Simulation summary

crystal & space group & functional & plasma energy ħω_p [eV] & root-mean-square Fermi velocity [×10⁵ m/s] & figure of merit ρ0λ [×10⁻¹⁶ Ω m²] & lowest free-carrier plasma energy [eV] & maximum Drude plasma frequency [eV] & electrical resistivity times electron mean free path (ρ·λ) for transport along the best axis [×10⁻¹⁶ Ω m²] \\
\hline
Y₆GaSi₂ & Immm & r²SCAN & 1.13 & 1.47 & 63.8 & 0.98 & 1.33 & 52.7 \\